Computed values

* [Hf(OH)₆]²⁻ + HF ⇌ [HfF(OH)₅]²⁻ + H₂O in water: ωB97M-V/SMD//B3LYP-D4 with 12 explicit outer waters (remark: not checked against measurements, and ωB97M-V/SMD's mean absolute error on binding constants is 1.8 log units; a structure keeps a stray imaginary mode) log10 of the equilibrium constant at 25 °C 10.1, standard Gibbs energy of reaction at 25 °C -57.4 kJ/mol
* aqueous ligand substitution [WO₂F₃(H₂O)]⁻ + HF → [WOF₄(OH)]⁻ + H₂O: ωB97M-V/SMD//B3LYP-D4 with 12 explicit outer waters (remark: not checked against measurements, and ωB97M-V/SMD's mean absolute error on binding constants is 1.8 log units) log10 of the equilibrium constant at 25 °C -2.1, standard Gibbs energy of reaction at 25 °C 11.7 kJ/mol
* the aqueous equilibrium [TaO(OH)4(H2O)]⁻ + H4SiO4 ⇌ [TaO(H3SiO4)(OH)3(H2O)]⁻ + H2O, ligand, in any protonation state: silicate: DLPNO-CCSD(T)/CBS//B3LYP-D4 plus ωB97M-V/SMD solvation with no outer waters (remark: not checked against measurements, and ωB97M-V/SMD's mean absolute error on binding constants is 8.1 log units) log10 of the equilibrium constant at 25 °C 5.0
* aqueous ligand substitution [TeO(OH)₅]⁻ + HF → [TeOF(OH)₄]⁻ + H₂O: PBE0-D3(BJ)/SMD//B3LYP-D4 with 12 explicit outer waters (remark: not checked against measurements, and ωB97M-V/SMD's mean absolute error on binding constants is 1.8 log units) log10 of the equilibrium constant at 25 °C 2.0